First-principles data

[DFT-r2SCAN] VWCN (P3m1, trigonal): mean atomic volume = 10 A^3/atom